1. orthorhombic K3NbSe2Te2 (space group Fmm2, No. 42): HSE average volume per atom 37.1 Å^3/atom